Computed values

With DFT (r2SCAN), we obtain for HfTa₂C₃ [Immm] a formation energy of -0.90 eV/atom.
With r2SCAN+D3(BJ), we obtain for Pt3SeS3Te2 [P3m1] (+2.4% biaxial strain in the (0001) plane, other dimensions held) a mean distance to the nearest neighbour of 2.537 Å, a shortest distance from Te to its first shell of neighbours of 2.629 Å and a longest distance from Te to its first shell of neighbours of 2.630 Å.
Calculations on Si₅C₃Ge₂ [I4̄m2] (biaxial ε∥ = -0.8%, (001) plane) with optB88-vdW yield a density of states within about 0.2 eV of the Fermi level of 0.182 states/eV per atom.
Calculations on CdCaF₄ [P4/mmm] (1/1 superlattice) with DFT (r2SCAN) (remark: doubtful) yield a mean lattice thermal conductivity at 300 K of 4.585 W/(m K), a lattice thermal conductivity across the c axis at 300 K of 4.778 W/(m K), a lattice thermal conductivity along the c axis at 300 K of 4.199 W/(m K) and a mean lattice thermal conductivity at 300 K with a single isotope of each element of 4.600 W/(m K).